MoTi in Cmm2; PET-OMAD-S (machine-learned potential); volume per atom 15.6 Å³/atom
Hf2PbC in P63/mmc, +1.5% biaxial strain in the (0001) plane, other dimensions held; r2SCAN meta-GGA; avg. NN distance r_NN 2.516 angstrom; min. C–1NN distance 2.302 angstrom; largest C–ligand distance in the first coordination shell 2.302 angstrom
Au3Cu in P4/mmm; MACE-MPA-0 (machine-learned potential); ΔH_f -0.03 eV atom⁻¹ [expt.: Au3Cu (phase not stated): formation enthalpy -16.1 kJ/mol (298 K)]
Zn₃Sr₂O₅ in Immm; r2SCAN meta-GGA; hole effective mass m_h* harmonically averaged over directions 1.274 m0; G_H 58.00 GPa; E_VRH 150.5 GPa; Poisson's ratio (Voigt–Reuss–Hill average) 0.297; longitudinal wave velocity of the polycrystalline aggregate 5.883 km/s
ordered AgBr₀.₂I₀.₈ in I4/mmm, +2% biaxial strain in the (110) plane, other dimensions held; r2SCAN meta-GGA (remark: without LO-TO splitting); top zone-centre optical mode 109 1/cm
Ga₄CuNi₂ in I4/mmm; DFT (PBEsol) (remark: without LO-TO splitting); top zone-centre optical mode 267 1/cm
chalcopyrite AlCuS₂, +1.5% biaxial strain in the (110) plane; GLLB-SC; calculated direct band gap 3.696 eV [expt.: unstrained AlCuS2 (chalcopyrite, I-42d): band gap 3.49 eV (300 K, direct, electroreflectance)]
CSi₅ in I4̄m2; PET-OMAD-S (machine-learned potential); ΔH_f 0.19 eV atom⁻¹
K3ZnF6 in P-1, +3% biaxial strain in the (001) plane; PET-MAD-S 1.6 (machine-learned potential) (remark: without LO-TO splitting); top zone-centre optical mode 476 1/cm
MoNbTiGe in P4mm; PET-OMat-S (machine-learned potential); lowest optical phonon frequency at Γ (imaginary shown as negative) 150.8 1/cm
LaO in Fm3̄m; r2SCAN meta-GGA; K_0 135 GPa
Cs2PoI6 in I4/m, +1.5% biaxial strain in the (001) plane; DFT (PBEsol); ⟨ε_∞⟩ 5.423; polarization-averaged long-wavelength refractive index 2.329; birefringence Δn (n_e − n_o) 0.015